First-principles data

Crystal; Space group; Theory; Remark; Result
Hf₃VS₄Se₄; #164; r²SCAN+D3(BJ); -; "density ρ 6.322 g/cm3; mean nearest-neighbor separation 2.560 Å; lattice parameter along the a axis 3.610 Å; length of lattice vector c 23.98 Å; ⟨dNN⟩ (V site, 6-fold coordination) 2.540 Å"
Li3TaNb2Co3Al3; P1; r2SCAN; -; "density ρ 6.640 g/cm3; mean nearest-neighbor separation 2.496 Å; lattice parameter along the a axis 7.295 Å; b-axis lattice constant 7.338 Å; length of lattice vector c 7.367 Å"
NiCoSi₄; #166; r2SCAN; -; "density ρ 5.033 g/cm3; mean nearest-neighbor separation 2.279 Å; lattice parameter along the a axis 3.766 Å; length of lattice vector c 37.07 Å; ⟨dNN⟩ (Ni site, 8-fold coordination) 2.325 Å"
LiNa₂F₆; #150; r2SCAN; -; "density ρ 2.787 g/cm3; mean nearest-neighbor separation 2.092 Å; lattice parameter along the a axis 5.864 Å; length of lattice vector c 3.340 Å; ⟨dNN⟩ (Na site, 6-fold coordination) 2.280 Å"
MgMnH₆; #149; PBEsol; not the ground state; "density ρ 2.200 g/cm3; mean nearest-neighbor separation 1.672 Å; lattice parameter along the a axis 4.228 Å; length of lattice vector c 4.158 Å; ⟨dNN⟩ (H site, 2-fold coordination) 1.810 Å"
BaAu₂Si; #194; PBEsol; -; "density ρ 9.698 g/cm3; mean nearest-neighbor separation 2.806 Å; lattice parameter along the a axis 4.395 Å; length of lattice vector c 11.45 Å; ⟨dNN⟩ (Au site, 6-fold coordination) 2.733 Å"
BaAuCdGe₂; #119; r2SCAN; -; "density ρ 8.309 g/cm3; mean nearest-neighbor separation 2.826 Å; lattice parameter along the a axis 4.620 Å; length of lattice vector c 11.09 Å; ⟨dNN⟩ (Cd site, 4-fold coordination) 2.750 Å"
BaSc2FeO6; R-3; HSE06; -; "density ρ 4.774 g/cm3; mean nearest-neighbor separation 2.009 Å; lattice parameter along the a axis 5.721 Å; length of lattice vector c 13.96 Å; ⟨dNN⟩ (Ba site, 6-fold coordination) 2.678 Å"